| Crystal | System | Method | Remark | Result |
|---|---|---|---|---|
| second transition state in the aqueous oxidation of the Si-Si bond of Si(OH)3-Si(SiH3)(GeH3)2 (a cluster model of SiGe) by H2O2 | 3 further explicit waters, etchant at 1 mol/L, multistep oxidation; at this point: Si-O forms, Si-Si breaks, O-O breaks and 2 H transfers | B3LYP-D4/C-PCM | - | Si-Si distance (bond to the leaving group) 2.458 Å; magnitude of the imaginary frequency 423 cm-1 |
| gaseous Si(vinyl)2 | name: divinylsilicon | binary-encounter-Bethe (BEB) theory on G0W0 levels//ωB97X-D3(BJ) | not checked against measurements | electron energy at the peak of the ionization cross section 64 eV |